First-principles data

According to AMSET without the carriers' screening of phonons (r²SCAN's bands fitted to HSE06's, with spin-orbit coupling), AgAuInGaTe3Se (P1) (temperature: 900, bands: hse06, carriers: holes, doping: 19) has a relative contribution of polar optical phonons to hole scattering in the pure crystal at 900 K of 85 %, an intrinsic hole–polar-phonon scattering rate at 900 K of 117.7 per ps and a Seebeck coefficient calculated with AMSET at 900 K and a hole concentration of 10¹⁹ cm⁻³ of 380 uV/K.
At the AMSET without the carriers' screening of phonons (r²SCAN's bands fitted to HSE06's, with spin-orbit coupling) level, Bi3ScS6 (R-3) shows a relative contribution of polar optical phonons to hole scattering in the pure crystal at 900 K of 97 %, an AMSET peak σS² along the most favorable axis divided by σS² along the least favorable axis at equal p-type doping and 900 K of 1.4, a maximum p-type power factor along the best axis at 900 K from AMSET of 5.1 μW/(cm K²), a σ (p = 10¹⁹ cm⁻³, 900 K, AMSET) of 2 S/cm and an AMSET-calculated mobility at 900 K for a hole concentration of 10¹⁹ cm⁻³ of 1 cm2/V·s.